Formula; Case; Functional; Remark; Result
aqueous-phase scission of the titanium–oxygen bond in Ti(OH)F2-OTi(OH)3 (a molecular model for TiO2) by HCl; with 3 extra waters treated explicitly, 1 mol L⁻¹ preassembled etchant, metal first coordinates the incoming group; ωB97M-V/C-PCM//B3LYP-D4; "this method missed its lab check; includes the metal's uptake of water; the metal may hold too few waters; forms with a further bridge, which can be much lower, were left out"; "complexation free energy at 25 °C (reactant complex minus separated reactants) -50.4 kJ mol⁻¹; Gibbs energy with respect to the infinitely separated reactants of the intermediate with the bond intact and a new group other than water coordinated to the metal at 25 °C -37.9 kJ mol⁻¹; ΔG_TS2 relative to the free reactants (Ti-O breaking, T = 25 °C) -18.7 kJ mol⁻¹; ΔG of the product complex vs. separated reactants (25 °C) -37.6 kJ mol⁻¹"
Sn-N bond breaking by aqueous H3PO4 etchant on surface-oxidized Sn nitride (surface cluster model SnF3-NHSn(OH)3); 3 extra explicit H2O, [etchant] = 1 M, incoming ligand coordinates to the metal first; ωB97M-V/C-PCM//B3LYP-D4; "this method missed its lab check; includes the metal's uptake of water; the metal may hold too few waters; forms with a further bridge, which can be much lower, were left out"; "complexation free energy at 25 °C (reactant complex minus separated reactants) -173.9 kJ mol⁻¹; G(TS1) − G(separated reactants) for Sn–O formation at 25 °C -142.8 kJ mol⁻¹; Gibbs energy with respect to the infinitely separated reactants of the intermediate with the bond intact and a new group other than water coordinated to the metal at 25 °C -198.0 kJ mol⁻¹; ΔG_TS2 relative to the free reactants (Sn-N breaking, T = 25 °C) -117.2 kJ mol⁻¹; ΔG of the product complex vs. separated reactants (25 °C) -219.1 kJ mol⁻¹"
cleavage of the Al–N bond by aqueous F⁻ in the AlF2(H2O)-NHAl(OH)2(H2O) cluster model of AlN; 3 extra explicit H2O, [etchant] = 1 M, incoming ligand coordinates to the metal first; ωB97M-V/C-PCM//B3LYP-D4; "this method missed its lab check; includes the metal's uptake of water; the metal may hold too few waters; forms with a further bridge, which can be much lower, were left out"; "complexation free energy at 25 °C (reactant complex minus separated reactants) -35.9 kJ mol⁻¹; relative Gibbs free energy of TS1 (Al-F bond forming and 2 H transfers, 25 °C, separated reactants set to zero) 2.4 kJ mol⁻¹; Gibbs energy with respect to the infinitely separated reactants of the intermediate with the bond intact and a new group other than water coordinated to the metal at 25 °C -56.6 kJ mol⁻¹; ΔG_TS2 relative to the free reactants (Al-N breaking, T = 25 °C) -9.0 kJ mol⁻¹; ΔG of the product complex vs. separated reactants (25 °C) -90.1 kJ mol⁻¹"
aqueous acid attack by H3O⁺ on cluster-modeled GaN (GaF2(H2O)-NHGa(OH)2(H2O)) with hydrolytic Ga-N bond rupture; hydrolytic pathway, 1 M etchant, 3 added explicit waters; r²SCAN-D4/SMD//B3LYP-D4; "this method missed its lab check; includes the metal's uptake of water; the metal may hold too few waters; forms with a further bridge, which can be much lower, were left out"; "complexation free energy at 25 °C (reactant complex minus separated reactants) -35.1 kJ mol⁻¹; Gibbs energy of the transition state relative to the separated reactants (Ga-N breaking and H transfer, 25 °C) 42.2 kJ mol⁻¹; ΔG of the product complex vs. separated reactants (25 °C) -60.3 kJ mol⁻¹"